Simulation summary

## AlHg₃CuO₅ in P2₁/c, monoclinic
r2SCAN+rVV10 results
density: 9.45 g/cm³
energy above competing phases: 43 meV/atom
cohesive energy: 3.62 eV/atom

## CaNaSb in F-43m, cubic
r2SCAN meta-GGA results
shear modulus: 19 GPa
Young's modulus: 46 GPa